Calculated properties

We ran r2SCAN on cubic barium fluoride and found that its frequency of the highest optical mode at Γ in the computed cell is 317.9 1/cm.
We ran HSE06 on Cd2HgZnSe2S2 [Pmm2, No. 25] and found that its frequency of the highest optical mode at Γ in the computed cell is 294.0 1/cm and its mixing enthalpy with respect to Pmm2 Cd2HgZnSe4 and Pmm2 Cd2HgZnS4 is 8.241 meV/atom.
When RbNaAg2Se2Te4 [C2, No. 5] is calculated with r2SCAN, the frequency of the highest optical mode at Γ in the computed cell is 180.1 1/cm.
When PbSn3Se3S [Amm2, No. 38] is calculated with r2SCAN, the frequency of the highest optical mode at Γ in the computed cell is 189.2 1/cm.
When CaZr2Ir2 [Fmmm] is calculated with PET-OMAD-S (machine-learned potential), the frequency of the highest optical mode at Γ in the computed cell is 270.0 1/cm.
We ran HSE06 on Hg2Zn2Se3Te [C2, No. 5] and found that its frequency of the highest optical mode at Γ in the computed cell is 206.5 1/cm.
When ZrMnCoSi [F-43m] is calculated with MACE-MPA-0 (machine-learned potential), the frequency of the highest optical mode at Γ in the computed cell is 330.7 1/cm.
When Ba2AlTaO6 (barium aluminum tantalate) [Fm-3m, No. 225] is calculated with r2SCAN, the frequency of the highest optical mode at Γ in the computed cell is 784.4 1/cm.
When rock-salt gallium nitride [Fm-3m, No. 225] is calculated with PBEsol, the frequency of the highest optical mode at Γ in the computed cell is 241.9 1/cm.
When ZrAuPb [P-6m2] is calculated with r2SCAN, the frequency of the highest optical mode at Γ in the computed cell is 149.8 1/cm.
When La8AgAuAl2 [I4/mmm, No. 139] is calculated with PBEsol (remark: doubtful: the cells may differ in a second way, such as a distortion that only some of them made, so their differences needn't come from the stated change), the frequency of the highest optical mode at Γ in the computed cell is 224.6 1/cm.
We ran HSE06+D3 on CuBO2 [C2/c, No. 15] and found that its frequency of the highest optical mode at Γ in the computed cell is 1282 1/cm.
When KNaZnTe2 [I-4m2, No. 119] is calculated with PBEsol, the frequency of the highest optical mode at Γ in the computed cell is 242.8 1/cm.
We ran r2SCAN+rVV10 on W2O2I7Br [P1, No. 1] and found that its frequency of the highest optical mode at Γ in the computed cell is 815.7 1/cm and its mixing enthalpy with respect to I4 WOBr4 and I4 WOI4 is 1.389 meV/atom.
We ran r2SCAN on Mg2Hf3GeO10 [Cm] and found that its frequency of the highest optical mode at Γ in the computed cell is 767.1 1/cm and its mixing enthalpy with respect to Cmcm MgGe2O5 and Cmcm MgHf2O5 is 29.20 meV/atom.
We ran PET-OMAD-S (machine-learned potential) on YZrN2 [C2/m, No. 12] and found that its frequency of the highest optical mode at Γ in the computed cell is 545.3 1/cm.
When Cu2GeS2Te [Cm, No. 8] is calculated with PBEsol, the frequency of the highest optical mode at Γ in the computed cell is 368.4 1/cm.
When Na2LiInBrCl5 [P1, No. 1] is calculated with r2SCAN, the frequency of the highest optical mode at Γ in the computed cell is 280.5 1/cm and the mixing enthalpy with respect to R3 Na2LiInBr6 and R3 Na2LiInCl6 is 1.640 meV/atom.
When Sr2LaRu3O9 [P-3m1, No. 164] is calculated with MACE-MPA-0 (machine-learned potential), the frequency of the highest optical mode at Γ in the computed cell is 646.5 1/cm.
We ran r2SCAN on RbPbSbBr2Cl4 [C2] and found that its frequency of the highest optical mode at Γ in the computed cell is 230.4 1/cm and its mixing enthalpy with respect to P312 RbPbSbCl6 and P312 RbPbSbBr6 is -1.892 meV/atom.
We ran r2SCAN on AlGaN2 [P4/mmm] and found that its frequency of the highest optical mode at Γ in the computed cell is 675.3 1/cm and its mixing enthalpy with respect to Fm-3m AlN and Fm-3m GaN is 41.25 meV/atom.
We ran HSE06 on LaAgMoWO8 [I-4, No. 82] and found that its frequency of the highest optical mode at Γ in the computed cell is 955.4 1/cm and its mixing enthalpy with respect to I-4 LaAgMo2O8 and I-4 LaAgW2O8 is -1.734 meV/atom.
We ran optB88-vdW on Cd2SbAsBr2 [Pm] and found that its frequency of the highest optical mode at Γ in the computed cell is 218.4 1/cm.
When CaBr2 (calcium bromide) [Fm-3m, No. 225] is calculated with r2SCAN, the frequency of the highest optical mode at Γ in the computed cell is 199.4 1/cm.
When NiPt2Rh [P4/mmm] is calculated with MACE-MPA-0 (machine-learned potential), the frequency of the highest optical mode at Γ in the computed cell is 233.4 1/cm and the mixing enthalpy with respect to Pm-3m Ni3Rh and Pm-3m Pt3Rh is -48.51 meV/atom.
We ran HSE06 on BaLiP [P6_3/mmc, No. 194] and found that its frequency of the highest optical mode at Γ in the computed cell is 359.5 1/cm.
When La2NiIr [Cm, No. 8] is calculated with PET-OMat-S (machine-learned potential), the frequency of the highest optical mode at Γ in the computed cell is 246.6 1/cm and the mixing enthalpy with respect to R-3m LaIr and R-3m LaNi is -31.05 meV/atom.
We ran r2SCAN on Rb2TiBrCl5 [I4mm, No. 107] and found that its frequency of the highest optical mode at Γ in the computed cell is 330.9 1/cm and its mixing enthalpy with respect to Fm-3m Rb2TiBr6 and Fm-3m Rb2TiCl6 is 2.550 meV/atom.
When GeSO [Cm] is calculated with rVV10, the frequency of the highest optical mode at Γ in the computed cell is 523.0 1/cm and the mixing enthalpy with respect to P63mc GeS2 and P63mc GeO2 is 97.03 meV/atom.
When Hf3NbTa4Ge4 [Amm2, No. 38] is calculated with MACE-MPA-0 (machine-learned potential), the frequency of the highest optical mode at Γ in the computed cell is 236.5 1/cm.
We ran rVV10 on HCoO2 [P2_1, No. 4] (remark: doubtful: it relaxed to a cell whose proportions differ from the given one's by over 8%) and found that its frequency of the highest optical mode at Γ in the computed cell is 2961 1/cm.
When TlCu3S2 [C2/m, No. 12] is calculated with PET-OMat-S (machine-learned potential), the frequency of the highest optical mode at Γ in the computed cell is 317.0 1/cm.